Computed values

crystal & space group & system & functional & remark & result \\
\hline
amorphous In-Ga-Zn oxide (In:Ga:Zn = 3:2:1) & - & In atom (neighbours O at 2.07, 2.17, 2.18 and 2.28 Å; H at 1.75 Å; nearest metal Ga at 3.22 Å; 1.75 Å from the defect) at interstitial H (charge -1; as H on metal; nearest metals In at 1.8 Å, Ga at 2.5 Å, Zn at 2.7 Å, In at 3.0 Å and Ga at 3.1 Å) & r²SCAN ΔSCF & not checked against measurements; a learned potential made the glass; usually not the lowest form at this charge; without the cell's charged background, about 0.2 eV higher per unit of positive charge & core-level In 3d binding-energy shift (relative to its element's mean in the defect-free film) -0.23 eV \\
amorphous In-Ga-Zn-O (In:Ga:Zn = 5:1:6) & - & In atom (neighbours O at 2.00, 2.04, 2.06 and 2.18 Å; nearest metal In at 3.30 Å; 2.56 Å from the defect) at interstitial H (charge +1; as a hydroxyl; nearest metals Zn at 2.4 Å, Zn at 2.4 Å, In at 2.6 Å, Ga at 2.7 Å and In at 2.9 Å) & r²SCAN ΔSCF & not checked against measurements; a learned potential made the glass; without the cell's charged background, about 0.2 eV higher per unit of positive charge & core-level In 3d binding-energy shift (relative to its element's mean in the defect-free film) 0.46 eV \\
m-hafnium oxide & - & $\mathrm{In_{Hf}}$-$\mathrm{S_{O}}$ pair, charge +1, on the O site with 3 Hf at 2.04 to 2.14 Å, atom: In with 6 O at 2.05 to 2.47 Å and 1 S at 2.42 Å, part of the defect & PBEsol ΔSCF on r²SCAN geometries & such values missed their lab check, which had only other elements & core-level In 3d binding-energy shift (relative to In on Hf's site at charge -1) 0.73 eV \\
hexagonal gallium nitride & - & $\mathrm{In_{Ga}}$-$\mathrm{F_{i}}$ pair, charge -1, atom: In with 4 N at 2.12 to 2.13 Å and 1 F at 2.48 Å, part of the defect & r²SCAN ΔSCF & such values missed their lab check, which had only other elements & core-level In 3d binding-energy shift (relative to In on Ga's site at charge 0) -0.38 eV; initial-state part of the In 3d shift (relative to In on Ga's site at charge 0) -0.39 eV; final-state (screening) part of the In 3d shift (relative to In on Ga's site at charge 0) 0.01 eV \\
In-Zn-O in the amorphous phase (In:Zn at. ratio 2:1) & - & In atom (with a share of the trapped electrons; neighbours O at 2.20, 2.20, 2.25 and 2.30 Å; nearest metal Zn at 2.60 Å; 1.84 Å from the defect) at an O vacancy (charge 0; the missing O was bonded to 1 In and 2 Zn; nearest metals Zn at 1.7 Å, In at 1.8 Å, Zn at 2.4 Å, In at 3.5 Å and In at 3.5 Å) & HSE06 ΔSCF on r²SCAN geometries & not checked against measurements; a learned potential made the glass; includes a lasting rearrangement of the glass & core-level In 3d binding-energy shift (relative to its element's mean in the defect-free film) -0.26 eV \\
amorphous In-Ga-Zn oxide (In:Ga:Zn = 1:4:1) & - & In atom (neighbours O at 2.10, 2.12, 2.13, 2.15, 2.18 and 2.47 Å; nearest metal Ga at 3.04 Å), defect-free, quenched sample 8 & LAK ΔSCF on r²SCAN geometries & not checked against measurements; a learned potential made the glass & core-level In 3d binding-energy shift (relative to its element's mean in the defect-free film) -0.23 eV \\
bilayer of a-HfO$_2$ on top of a-In$_3$GaZn$_2$O$_8$ & - & In atom (bonded to 5 O at 2.04 to 2.34 Å; 2.2 Å from the defect's centre; 3.1 Å into the amorphous In3GaZn2O8 from the interface) at an O vacancy (charge +2; 4.0 Å into the amorphous In3GaZn2O8 from the interface) in a stack & HSE06 ΔSCF & atoms' shifts narrowly missed their lab check; one small model of the interface; atoms move off their sites; the defect has rebonded away from its first site & core-level In 3d binding-energy shift (relative to the same atom without the defect) 0.53 eV \\
In-Zn-O in the amorphous phase (In:Zn at. ratio 5:1) & - & In atom (with a share of the trapped electrons; neighbours O at 2.15, 2.31 and 2.47 Å; nearest metal In at 2.91 Å; 2.2 Å from the defect) at an O vacancy holding one H (charge -1; as H on metal; the missing O was bonded to 4 In; nearest metals In at 2.0 Å, In at 2.2 Å, In at 2.3 Å, In at 2.4 Å and Zn at 3.3 Å) & r²SCAN ΔSCF & not checked against measurements; a learned potential made the glass; it may ionize in a larger cell; metals trap two of the electrons, and in HSE06 such forms are almost never as stable as charge +1; without the cell's charged background, about 0.2 eV higher per unit of positive charge & core-level In 3d binding-energy shift (relative to its element's mean in the defect-free film) -0.29 eV \\
In-Ga-O in the amorphous phase (In:Ga at. ratio 1:5) & - & In atom (neighbours O at 2.06, 2.10, 2.12, 2.15 and 2.33 Å; nearest metal Ga at 2.94 Å), pristine, quenched model 7 & LAK ΔSCF on r²SCAN geometries & not checked against measurements; a learned potential made the glass & core-level In 3d binding-energy shift (relative to its element's mean in the defect-free film) 0.11 eV \\
amorphous In-Zn oxide (In:Zn = 1:1) & - & In atom (neighbours O at 2.07, 2.07, 2.07 and 2.13 Å; nearest metal Zn at 3.22 Å; 2.13 Å from the defect) at an O vacancy (charge +2; the missing O was bonded to 2 In and 2 Zn; nearest metals In at 2.1 Å, In at 2.2 Å, Zn at 2.4 Å, Zn at 2.7 Å and Zn at 3.3 Å) & LAK ΔSCF on r²SCAN geometries & not checked against measurements; a learned potential made the glass; without the cell's charged background, about 0.2 eV higher per unit of positive charge & core-level In 3d binding-energy shift (relative to its element's mean in the defect-free film) 0.25 eV \\
CuAu-I ordered InGaAs2 & P-4m2 & Ir on Ga's site, In and Ga in alternate (001) planes (the real alloy is mostly random), charge +2, atom: In with 4 As at 2.61 to 2.70 Å, 4.2 Å from the defect & HSE06 ΔSCF on r²SCAN geometries & such values missed their lab check, which had only other elements; one k-point can split like atoms by about 0.3 eV & core-level In 3d binding-energy shift (relative to the perfect crystal) 0.37 eV \\
amorphous In$_2$O$_3$ (a-In$_2$O$_3$) & - & In atom (with a share of the trapped electrons; neighbours O at 2.15, 2.20, 2.22, 2.32 and 2.48 Å; nearest metal In at 2.82 Å; 3.98 Å from the defect) at interstitial H (charge -1; as a hydroxyl; nearest metals In at 2.5 Å, In at 2.6 Å, In at 2.7 Å, In at 2.8 Å and In at 2.9 Å) & r²SCAN ΔSCF & not checked against measurements; a learned potential made the glass; it may ionize in a larger cell; metals trap two of the electrons, and in HSE06 such forms are almost never as stable as charge +1; includes a lasting rearrangement of the glass; without the cell's charged background, about 0.2 eV higher per unit of positive charge & core-level In 3d binding-energy shift (relative to its element's mean in the defect-free film) -0.07 eV \\
amorphous In-Ga oxide (In:Ga = 1:1) & - & In atom (with a share of the trapped electrons; neighbours O at 2.12, 2.16, 2.19, 2.34 and 2.38 Å; nearest metal In at 2.77 Å; 2.69 Å from the defect) at interstitial H (charge -1; as a hydroxyl; nearest metals Ga at 2.5 Å, In at 2.5 Å, In at 2.7 Å, In at 2.7 Å and In at 2.8 Å) & r²SCAN ΔSCF & not checked against measurements; a learned potential made the glass; it may ionize in a larger cell; metals trap two of the electrons, and in HSE06 such forms are almost never as stable as charge +1; includes a lasting rearrangement of the glass; without the cell's charged background, about 0.2 eV higher per unit of positive charge & core-level In 3d binding-energy shift (relative to its element's mean in the defect-free film) -0.29 eV \\
c-silicon & - & $\mathrm{Bi_{Si}}$-$\mathrm{In_{Si}}$ pair, charge 0, atom: In with 3 Si at 2.49 Å and 1 Bi at 2.79 Å, part of the defect & r²SCAN ΔSCF & such values missed their lab check, which had only other elements; one k-point can split like atoms by about 0.3 eV & core-level In 3d binding-energy shift (relative to In on Si's site at charge -1) 0.64 eV; initial-state part of the In 3d shift (relative to In on Si's site at charge -1) 0.62 eV; final-state (screening) part of the In 3d shift (relative to In on Si's site at charge -1) 0.02 eV \\
In-Ga-O in the amorphous phase (In:Ga at. ratio 3:1) & - & In atom (with a share of the trapped electrons; neighbours O at 2.15, 2.24, 2.29 and 2.29 Å; nearest metal In at 2.88 Å; 2.81 Å from the defect) at interstitial H (charge -1; as a hydroxyl; nearest metals In at 2.5 Å, Ga at 2.7 Å, In at 2.8 Å, In at 2.8 Å and In at 3.1 Å) & HSE06 ΔSCF on r²SCAN geometries & not checked against measurements; a learned potential made the glass; metals trap two of the electrons, and in HSE06 such forms are almost never as stable as charge +1; without the cell's charged background, about 0.2 eV higher per unit of positive charge & core-level In 3d binding-energy shift (relative to its element's mean in the defect-free film) -0.52 eV \\
amorphous In-Ga-Zn oxide (In:Ga:Zn = 10:1:1) & - & In atom (with a share of the trapped electrons; neighbours O at 2.06, 2.14, 2.15 and 2.45 Å; nearest metal In at 2.85 Å; 2.05 Å from the defect) at an O vacancy (charge 0; the missing O was bonded to 3 In and 1 Zn; nearest metals In at 2.1 Å, In at 2.1 Å, Zn at 2.6 Å, In at 2.9 Å and Zn at 3.7 Å) & HSE06 ΔSCF on r²SCAN geometries & not checked against measurements; a learned potential made the glass & core-level In 3d binding-energy shift (relative to its element's mean in the defect-free film) -0.29 eV \\
amorphous In-Ga-Zn-O (In:Ga:Zn = 2:1:2) & - & In atom (with a share of the trapped electrons; neighbours O at 2.19, 2.19, 2.25 and 2.29 Å; nearest metal In at 2.85 Å; 1.97 Å from the defect) at an O vacancy holding one H (charge -1; as H on metal; the missing O was bonded to 2 In and 2 Zn; nearest metals In at 2.0 Å, Zn at 2.0 Å, In at 2.1 Å, Zn at 2.3 Å and Ga at 3.4 Å) & HSE06 ΔSCF on r²SCAN geometries & not checked against measurements; a learned potential made the glass; it may ionize in a larger cell; metals trap two of the electrons, and in HSE06 such forms are almost never as stable as charge +1; without the cell's charged background, about 0.2 eV higher per unit of positive charge & core-level In 3d binding-energy shift (relative to its element's mean in the defect-free film) -0.48 eV \\
amorphous In-Zn oxide (In:Zn = 1:5) & - & In atom (neighbours O at 2.09, 2.10, 2.20, 2.21 and 2.21 Å; nearest metal Zn at 2.97 Å), defect-free, quenched sample 4 & r²SCAN ΔSCF & not checked against measurements; a learned potential made the glass & core-level In 3d binding-energy shift (relative to its element's mean in the defect-free film) -0.10 eV \\
zinc blende indium phosphide & F-43m, No. 216 & $\mathrm{N_{P}}$-$\mathrm{S_{P}}$ pair, charge +1, atom: In with 1 N at 2.22 Å, 2 P at 2.56 Å and 1 S at 2.70 Å, 2.2 Å from the defect & PBEsol ΔSCF on r²SCAN geometries & such values missed their lab check, which had only other elements; one k-point can split like atoms by about 0.3 eV & core-level In 3d binding-energy shift (relative to the perfect crystal) 0.62 eV \\
amorphous In-Ga oxide (In:Ga = 1:2) & - & In atom (neighbours O at 2.12, 2.15, 2.17, 2.19, 2.29 and 2.31 Å; nearest metal Ga at 3.15 Å), defect-free, quenched sample 3 & LAK ΔSCF on r²SCAN geometries & not checked against measurements; a learned potential made the glass & core-level In 3d binding-energy shift (relative to its element's mean in the defect-free film) 0.20 eV \\
bilayer of a-Al$_2$O$_3$ on top of a-In$_3$GaZn$_2$O$_8$ & - & In atom (bonded to 5 O at 2.05 to 2.36 Å; 3.3 Å from the defect's centre; 0.4 Å into the amorphous In3GaZn2O8 from the interface) at C on O's site with added H (charge +7; 0.6 Å into the amorphous In3GaZn2O8 from the interface) in a stack & HSE06 ΔSCF & atoms' shifts narrowly missed their lab check; one small model of the interface; includes a wider rearrangement of the stack; an unsure alignment; atoms move off their sites & core-level In 3d binding-energy shift (relative to the same atom without the defect) 1.31 eV \\
amorphous In-Ga-Zn-O (In:Ga:Zn = 2:3:1) & - & random atom, pristine & HSE06 ΔSCF on r²SCAN geometries & not checked against measurements; a learned potential made the glass & core-level In 3d binding-energy shift (relative to its element's mean in the defect-free film, mean over 16 sites) -0.09 eV; core-level In 3d binding-energy shift (relative to its element's mean in the defect-free film, lowest of 16 sites) -0.65 eV; core-level In 3d binding-energy shift (relative to its element's mean in the defect-free film, highest of 16 sites) 0.30 eV; scatter (1σ) of the core-level In 3d binding-energy shift (over 16 sites) 0.25 eV; core-level In 3d binding-energy shift (relative to its element's mean in the defect-free film, mean over the 4 sites where it's bonded to 5 O) -0.16 eV; core-level In 3d binding-energy shift (relative to its element's mean in the defect-free film, mean over the 12 sites where it's bonded to 6 O) -0.07 eV \\
amorphous In-Zn oxide (In:Zn = 1:3) & - & In atom (with a share of the trapped electrons; neighbours O at 2.16, 2.23, 2.25, 2.37 and 2.56 Å; nearest metal Zn at 2.91 Å; 3.02 Å from the defect) at interstitial H (charge -1; as a hydroxyl; nearest metals In at 2.4 Å, In at 2.5 Å, Zn at 2.6 Å, Zn at 2.8 Å and In at 3.0 Å) & LAK ΔSCF on r²SCAN geometries & not checked against measurements; a learned potential made the glass; it may ionize in a larger cell; metals trap two of the electrons, and in HSE06 such forms are almost never as stable as charge +1; without the cell's charged background, about 0.2 eV higher per unit of positive charge & core-level In 3d binding-energy shift (relative to its element's mean in the defect-free film) -0.49 eV \\
bilayer of a-HfO$_2$ on top of a-InGa$_3$Zn$_2$O$_8$ & - & In atom (bonded to 4 O at 2.02 to 2.15 Å; 2.9 Å from the defect's centre; 2.5 Å into the amorphous InGa3Zn2O8 from the interface) at an O vacancy with added N (charge +4; spin moment 1 μB; at the interface) in a stack & HSE06 ΔSCF & atoms' shifts narrowly missed their lab check; one small model of the interface; the mean of any spin-split line; includes a wider rearrangement of the stack; atoms move off their sites & core-level In 3d binding-energy shift (relative to the mean line inside the amorphous InGa3Zn2O8 without the defect) 0.74 eV \\